{"compound": "Ca₂YSbO₆", "space_group": "Pc, #7", "method": "DFT (r2SCAN)", "zz component of the Y electric-field-gradient tensor in its principal axis system [×10²¹ V/m²]": 9.78, "EFG asymmetry parameter η at the Y site": 1, "zz component of the Sb electric-field-gradient tensor in its principal axis system [×10²¹ V/m²]": -3.67, "EFG asymmetry parameter η at the Sb site": 0.50, "modulus of the antimony nuclear quadrupole coupling e²Qq/h [MHz]": 48.2, "highest-frequency Sb NQR line [MHz]": 13.8}
{"compound": "RbPbCuCl₄", "space_group": "P2₁/m, #11", "method": "r2SCAN+rVV10", "zz component of the Cu electric-field-gradient tensor in its principal axis system [×10²¹ V/m²]": 3.04, "EFG asymmetry parameter η at the Cu site": 0.99, "modulus of the copper nuclear quadrupole coupling e²Qq/h [MHz]": 16.2, "highest-frequency Cu NQR line [MHz]": 9.31}
{"compound": "Li₄CuV₅O₁₅Cl", "space_group": "P4, #75", "method": "r2SCAN+U", "zz component of the Li electric-field-gradient tensor in its principal axis system [×10²¹ V/m²]": -0.22, "EFG asymmetry parameter η at the Li site": 0.57, "modulus of the lithium nuclear quadrupole coupling e²Qq/h [MHz]": 0.212, "highest-frequency Li NQR line [MHz]": 0.112, "zz component of the Cu electric-field-gradient tensor in its principal axis system [×10²¹ V/m²]": -21.6, "EFG asymmetry parameter η at the Cu site": 0.00}
{"compound": "ScCo₂Ga₃", "space_group": "P6/mmm, #191", "method": "DFT (r2SCAN)", "zz component of the Sc electric-field-gradient tensor in its principal axis system [×10²¹ V/m²]": 4.82, "EFG asymmetry parameter η at the Sc site": 0.00, "modulus of the scandium nuclear quadrupole coupling e²Qq/h [MHz]": 25.7, "highest-frequency Sc NQR line [MHz]": 5.50, "zz component of the Co electric-field-gradient tensor in its principal axis system [×10²¹ V/m²]": 4.46, "EFG asymmetry parameter η at the Co site": 0.00}
{"compound": "CsTlI2Br6", "space_group": "P-1", "method": "r2SCAN+rVV10", "zz component of the Cs electric-field-gradient tensor in its principal axis system [×10²¹ V/m²]": 4.79, "EFG asymmetry parameter η at the Cs site": 0.71, "modulus of the cesium nuclear quadrupole coupling e²Qq/h [MHz]": 0.397, "highest-frequency Cs NQR line [MHz]": 0.081, "zz component of the Tl electric-field-gradient tensor in its principal axis system [×10²¹ V/m²]": -37.1, "EFG asymmetry parameter η at the Tl site": 0.26}
{"compound": "Y₃Se₂", "space_group": "R3̄m, #166", "method": "r2SCAN+rVV10", "zz component of the Se electric-field-gradient tensor in its principal axis system [×10²¹ V/m²]": 1.57, "EFG asymmetry parameter η at the Se site": 0.00}
{"compound": "La₃Ru₃Zn", "space_group": "P2₁/m, #11", "method": "DFT (r2SCAN)", "zz component of the Zn electric-field-gradient tensor in its principal axis system [×10²¹ V/m²]": 9.60, "EFG asymmetry parameter η at the Zn site": 0.64, "modulus of the zinc nuclear quadrupole coupling e²Qq/h [MHz]": 28.3, "highest-frequency Zn NQR line [MHz]": 7.95}
{"compound": "BaCa2MoO6", "space_group": "R-3", "method": "DFT (r2SCAN)", "zz component of the Ba electric-field-gradient tensor in its principal axis system [×10²¹ V/m²]": -19.4, "EFG asymmetry parameter η at the Ba site": 0.00, "modulus of the barium nuclear quadrupole coupling e²Qq/h [MHz]": 111, "highest-frequency Ba NQR line [MHz]": 55.4, "zz component of the Ca electric-field-gradient tensor in its principal axis system [×10²¹ V/m²]": 3.79, "EFG asymmetry parameter η at the Ca site": 0.00}
{"compound": "Mn₂CuAl", "space_group": "P4mm, #99", "method": "DFT (r2SCAN)", "zz component of the Cu electric-field-gradient tensor in its principal axis system [×10²¹ V/m²]": -1.37, "EFG asymmetry parameter η at the Cu site": 0.00, "modulus of the copper nuclear quadrupole coupling e²Qq/h [MHz]": 7.30, "highest-frequency Cu NQR line [MHz]": 3.65, "zz component of the Al electric-field-gradient tensor in its principal axis system [×10²¹ V/m²]": -0.69, "EFG asymmetry parameter η at the Al site": 0.00}
{"compound": "LiCuFeO₄", "space_group": "Imma, #74", "method": "r2SCAN+U", "zz component of the Li electric-field-gradient tensor in its principal axis system [×10²¹ V/m²]": -0.081, "EFG asymmetry parameter η at the Li site": 0.31, "modulus of the lithium nuclear quadrupole coupling e²Qq/h [MHz]": 0.079, "highest-frequency Li NQR line [MHz]": 0.040, "zz component of the Cu electric-field-gradient tensor in its principal axis system [×10²¹ V/m²]": -16.6, "EFG asymmetry parameter η at the Cu site": 0.21}
{"compound": "AgCdGaF6", "space_group": "P-31c", "method": "DFT (r2SCAN)", "zz component of the Ag electric-field-gradient tensor in its principal axis system [×10²¹ V/m²]": 1.64, "EFG asymmetry parameter η at the Ag site": 0.00, "zz component of the Cd electric-field-gradient tensor in its principal axis system [×10²¹ V/m²]": 7.16, "EFG asymmetry parameter η at the Cd site": 0.00, "zz component of the Ga electric-field-gradient tensor in its principal axis system [×10²¹ V/m²]": 1.19, "EFG asymmetry parameter η at the Ga site": 0.00}
{"compound": "BSeF", "space_group": "C2/m, #12", "method": "r2SCAN+rVV10", "zz component of the B electric-field-gradient tensor in its principal axis system [×10²¹ V/m²]": -0.67, "EFG asymmetry parameter η at the B site": 0.26, "modulus of the boron nuclear quadrupole coupling e²Qq/h [MHz]": 0.658, "highest-frequency B NQR line [MHz]": 0.333, "zz component of the Se electric-field-gradient tensor in its principal axis system [×10²¹ V/m²]": -13.2, "EFG asymmetry parameter η at the Se site": 0.76}
{"compound": "Zr₂VCo₂", "space_group": "Immm, #71", "method": "DFT (r2SCAN)", "zz component of the Zr electric-field-gradient tensor in its principal axis system [×10²¹ V/m²]": -2.47, "EFG asymmetry parameter η at the Zr site": 0.45, "modulus of the zirconium nuclear quadrupole coupling e²Qq/h [MHz]": 10.5, "highest-frequency Zr NQR line [MHz]": 3.04, "zz component of the V electric-field-gradient tensor in its principal axis system [×10²¹ V/m²]": 4.07, "EFG asymmetry parameter η at the V site": 0.40}
{"compound": "TlMoH₂Br₈", "space_group": "P1̄, #2", "method": "r2SCAN+U+rVV10", "zz component of the Tl electric-field-gradient tensor in its principal axis system [×10²¹ V/m²]": -13.4, "EFG asymmetry parameter η at the Tl site": 0.68, "zz component of the Mo electric-field-gradient tensor in its principal axis system [×10²¹ V/m²]": 10.4, "EFG asymmetry parameter η at the Mo site": 0.27, "modulus of the molybdenum nuclear quadrupole coupling e²Qq/h [MHz]": 5.51, "highest-frequency Mo NQR line [MHz]": 1.63}
{"compound": "ordered CaTe₀.₈Se₀.₂", "space_group": "Immm, #71", "method": "r2SCAN+rVV10", "zz component of the Se electric-field-gradient tensor in its principal axis system [×10²¹ V/m²]": -2.67, "EFG asymmetry parameter η at the Se site": 0.11}
{"compound": "La₂PtIn", "space_group": "Cmcm, #63", "method": "DFT (r2SCAN)", "zz component of the La electric-field-gradient tensor in its principal axis system [×10²¹ V/m²]": -4.88, "EFG asymmetry parameter η at the La site": 0.73, "modulus of the lanthanum nuclear quadrupole coupling e²Qq/h [MHz]": 24.3, "highest-frequency La NQR line [MHz]": 4.91, "zz component of the In electric-field-gradient tensor in its principal axis system [×10²¹ V/m²]": -11.9, "EFG asymmetry parameter η at the In site": 0.42}